With r2SCAN+rVV10, we obtain for I-42m Zr3GeO8(001) on Im-3m W(100) (remark: this method missed its lab check) a static dielectric constant κ of the film's parent bulk crystal perpendicular to the interface of 15.7 and a bulk ε∞,zz of the film material (z along the film normal) of 4.56. With r2SCAN+rVV10, we obtain for SiO2(001) (P41212)/Ta(100) (remark: this method missed its lab check) a static dielectric constant κ of the film's parent bulk crystal perpendicular to the interface of 3.85 and a bulk ε∞,zz of the film material (z along the film normal) of 2.24. Calculations on Fm-3m ZrO2(110), distorted by relaxation, on Pm-3m NiAl(110) with r2SCAN+rVV10 (remark: this method missed its lab check) yield a static dielectric constant κ of the film's parent bulk crystal perpendicular to the interface of 37.8 and a bulk ε∞,zz of the film material (z along the film normal) of 5.33. With r2SCAN+rVV10, we obtain for AlGaN2(010)/Ti(10-11), which rearranged (remark: this method missed its lab check) a static dielectric constant κ of the film's parent bulk crystal perpendicular to the interface of 8.62 and a bulk ε∞,zz of the film material (z along the film normal) of 4.74. Calculations on La2Si2O7(001)/TiAl(001) with r2SCAN+rVV10 (remark: this method missed its lab check) yield a static dielectric constant κ of the film's parent bulk crystal perpendicular to the interface of 10.7 and a bulk ε∞,zz of the film material (z along the film normal) of 3.27. With r2SCAN+rVV10, we obtain for Fm-3m CaF2(111) on monolayer WSe2 (remark: this method missed its lab check) a static dielectric constant κ of the film's parent bulk crystal perpendicular to the interface of 7.05 and a bulk ε∞,zz of the film material (z along the film normal) of 2.20. Calculations on MgAl2O4(110)/Mo(110) with r2SCAN+rVV10 (remark: this method missed its lab check) yield a static dielectric constant κ of the film's parent bulk crystal perpendicular to the interface of 7.88 and a bulk ε∞,zz of the film material (z along the film normal) of 2.94. Calculations on F-43m BN(110) on monolayer ZrS2 with r2SCAN+rVV10 (remark: this method missed its lab check) yield a static dielectric constant κ of the film's parent bulk crystal perpendicular to the interface of 6.94 and a bulk ε∞,zz of the film material (z along the film normal) of 4.47. With r2SCAN+rVV10, we obtain for LaYO3(100)/Fe(100) (remark: this method missed its lab check) a static dielectric constant κ of the film's parent bulk crystal perpendicular to the interface of 27.6 and a bulk ε∞,zz of the film material (z along the film normal) of 4.32. Calculations on monoclinic HfO2(11-1)/ZrN(100) with r2SCAN+rVV10 (remark: this method missed its lab check) yield a static dielectric constant κ of the film's parent bulk crystal perpendicular to the interface of 16.7 and a bulk ε∞,zz of the film material (z along the film normal) of 4.52. With r2SCAN+rVV10, we obtain for t-HfO2(100) (distorted by relaxation)/IrO2(100) (remark: this method missed its lab check) a static dielectric constant κ of the film's parent bulk crystal perpendicular to the interface of 89.9 and a bulk ε∞,zz of the film material (z along the film normal) of 4.92. Calculations on cubic ZrO2(110) (distorted by relaxation)/Au(110) with r2SCAN+rVV10 (remark: this method missed its lab check) yield a static dielectric constant κ of the film's parent bulk crystal perpendicular to the interface of 37.8 and a bulk ε∞,zz of the film material (z along the film normal) of 5.33. Calculations on Fm-3m MgO(100) on Fm-3m Cu(111) with r2SCAN+rVV10 (remark: this method missed its lab check) yield a static dielectric constant κ of the film's parent bulk crystal perpendicular to the interface of 9.38 and a bulk ε∞,zz of the film material (z along the film normal) of 3.01. With r2SCAN+rVV10, we obtain for Fm-3m BaF2(110) on Fm-3m TiN(100) (remark: this method missed its lab check) a static dielectric constant κ of the film's parent bulk crystal perpendicular to the interface of 7.33 and a bulk ε∞,zz of the film material (z along the film normal) of 2.30. With r2SCAN+rVV10, we obtain for monoclinic HfZrO4(10-2)/monolayer WSe2 (remark: this method missed its lab check) a static dielectric constant κ of the film's parent bulk crystal perpendicular to the interface of 20.7 and a bulk ε∞,zz of the film material (z along the film normal) of 4.86. Calculations on LaYO3(001)/Cu(110) with r2SCAN+rVV10 (remark: this method missed its lab check) yield a static dielectric constant κ of the film's parent bulk crystal perpendicular to the interface of 30.7 and a bulk ε∞,zz of the film material (z along the film normal) of 4.38.